- PbB2O3F2 (P31m): optB86b-vdW average electron effective mass 0.99 m_0